r2SCAN gives Sr2Cu16Zn [R3m, No. 160] a maximum ρλ over the transport axes of 18.1 ×10⁻¹⁶ Ω m².